{"compound": "orthorhombic CdMg₃O₄", "space_group": "Pmn2₁, no. 31", "method": "DFT-r2SCAN", "E_form [eV/atom]": -2.4}
{"compound": "(101̄7) rhombohedral Sc₂SiTe surface", "space_group": "R3̄m, no. 166", "method": "r2SCAN+rVV10", "E_surf [J m-2]": 1.0}
{"compound": "Ba4Bi2O", "space_group": "I4/mmm", "method": "r2SCAN+rVV10", "shear elastic modulus [GPa]": 22, "Young's modulus [GPa]": 55}
{"compound": "Mn3C2", "space_group": "R-3c", "system": "(01-12) surface", "method": "DFT-r2SCAN", "vacuum work function [eV]": 4.1}
{"compound": "(013) orthorhombic CaCuPt surface", "space_group": "Imma, no. 74", "method": "DFT-PBEsol", "E_surf [J m-2]": 1.3}
{"compound": "L12 MnPd3", "space_group": "Pm-3m", "system": "(110) surface", "method": "DFT-r2SCAN", "E_surf [J m-2]": 1.8}
{"compound": "trigonal Al₁₆Hf₁₅NiTi₁₆", "space_group": "P3̄m1, no. 164", "system": "spin-unpolarized", "method": "DFT-r2SCAN", "mass density [g/cm3]": 7.62, "atomization energy per atom [eV/atom]": 5.17, "electronic DOS g(E_F) [per eV per atom]": 0.851}
{"compound": "monoclinic Al₂As₄Ca₃", "space_group": "C2/c, no. 15", "method": "DFT-r2SCAN", "shear elastic modulus [GPa]": 34, "Young's modulus [GPa]": 85}